- protoamphibole Mg7Si8O22F2: hybrid DFT (HSE06) calculated bandgap energy 6.91 eV
- C8H3ClO3 (P-1, triclinic): r²SCAN+rVV10 E_hull 249 meV per atom, cohesive energy per atom 5.59 eV per atom, ρ 1.72 g/cm^3
- TiRh6Ir (Fm-3m, cubic): DFT (r2SCAN) number of 3d electrons per titanium atom in filled states 2.7, band center ε_3d − E_F of occupied Ti states -2.76 eV, number of 4d electrons per rhodium atom in filled states 8.2, band center ε_4d − E_F of occupied Rh states -3.12 eV, number of 5d electrons per iridium atom in filled states 7.8, band center ε_5d − E_F of occupied Ir states -3.60 eV
- Sc4GaC2Bi (P-6m2, hexagonal): DFT (r2SCAN) ratio of absorption cross-section to particle volume for a small sphere suspended in water at wavelengths of 400 to 700 nm 19 μm²/μm³, ratio of absorption cross-section to particle volume for a small sphere suspended in water at wavelengths of 700 to 1350 nm 6.1 μm²/μm³
- K2InAs2 (C2/m, monoclinic): r²SCAN+rVV10 band center ε_4s − E_F of occupied As states -10.64 eV, number of 4p electrons per arsenic atom in filled states 4.0, band center ε_4p − E_F of occupied As states -2.49 eV
- RuIr2 (P-3m1, trigonal): DFT (r2SCAN) density of states at the Fermi level 0.89 per eV per atom
- YHfCu (I4/mmm): DFT (r2SCAN) Drude plasma frequency 1.58 eV, square root of the mean-square Fermi velocity 2.43 ×10⁵ m/s, λ × ρ_0 52.0 ×10⁻¹⁶ Ω m², minimum plasma frequency 1.44 eV, largest principal value of ω_p 1.64 eV, ρλ product along the best axis 47.1 ×10⁻¹⁶ Ω m²
- monoclinic double perovskite Sr2NiTeO6: r²SCAN+U largest on-site spin moment (sphere-integrated) 1.71 μ_B
- Rb2K3AuP2 (P63/mmc): r²SCAN+rVV10 hole effective mass in the ab plane 2.2 mₑ, hole eff. mass (c direction) 1.5 mₑ
- NbCrPd6 (P4/mmm): DFT (r2SCAN) minimum Nb–Pd interatomic distance 2.75 angstrom, shortest Pd–Pd bond length 2.75 angstrom, minimum Cr–Pd interatomic distance 2.78 angstrom
- TaW (Cmmm): DFT (r2SCAN) V_zz(Ta) 8.13 ×10²¹ V/m², electric field gradient asymmetry η at the tantalum nucleus 0.38, size of the Ta NMR quadrupolar coupling C_Q 623 MHz, position of the highest-frequency peak in the tantalum NQR spectrum 132 MHz, V_zz(W) -6.39 ×10²¹ V/m², electric field gradient asymmetry η at the tungsten nucleus 0.23
- ZrNi5B2 (Immm): DFT (r2SCAN) ε″ (interband, 0.5 eV) 70, ε″ (interband, 0.75 eV) 66, ε″ (interband, 1 eV) 62, ε″ (interband, 1.25 eV) 40, ε″ (interband, 1.5 eV) 35, ε″ (interband, 2 eV) 26